Calculated properties

With r²SCAN, we obtain for Lu2BeC2 (I4/mmm) a crystallographic density Dx of 8.93 g/cm^3, a formation energy ΔEcp relative to the most competing phases of -8 meV atom⁻¹, an E_coh of 5.97 eV atom⁻¹ and a density of states at the Fermi level of 0.17 per eV per atom.
With r2SCAN+rVV10, we obtain for LaOS (Cmce) a crystallographic density Dx of 5.35 g/cm^3, a formation energy ΔEcp relative to the most competing phases of -1 meV atom⁻¹ and an E_coh of 6.33 eV atom⁻¹.
Calculations on MnAuSn (F-43m) with r²SCAN yield a crystallographic density Dx of 9.64 g/cm^3, a formation energy ΔEcp relative to the most competing phases of -28 meV atom⁻¹, an E_coh of 3.56 eV atom⁻¹ and a density of states at the Fermi level of 0.28 per eV per atom.
With r²SCAN, we obtain for As1 N3 Si1 (P2_1, no. 4) a crystallographic density Dx of 3.89 g/cm^3, a formation energy ΔEcp relative to the most competing phases of 373 meV atom⁻¹ and an E_coh of 4.61 eV atom⁻¹.
With r²SCAN, we obtain for SrIr2Si2 (I4/mmm) a crystallographic density Dx of 9.84 g/cm^3, a formation energy ΔEcp relative to the most competing phases of -122 meV atom⁻¹, an E_coh of 6.03 eV atom⁻¹ and a density of states at the Fermi level of 0.24 per eV per atom.
With vdW-DF-cx, we obtain for S1 Sb3 Te2 (P-3m1, no. 164) a crystallographic density Dx of 6.17 g/cm^3, a formation energy ΔEcp relative to the most competing phases of 3 meV atom⁻¹ and a density of states at the Fermi level of 0.01 per eV per atom.
With r²SCAN, we obtain for Ba1 Cd4 Ge2 (Cmmm, no. 65) a crystallographic density Dx of 7.23 g/cm^3, a formation energy ΔEcp relative to the most competing phases of 20 meV atom⁻¹, an E_coh of 2.30 eV atom⁻¹ and a density of states at the Fermi level of 0.26 per eV per atom.
Calculations on Bi6 Mo1 O12 (R-3, no. 148) with r2SCAN+rVV10 yield a crystallographic density Dx of 8.92 g/cm^3, a formation energy ΔEcp relative to the most competing phases of 27 meV atom⁻¹ and an E_coh of 4.42 eV atom⁻¹.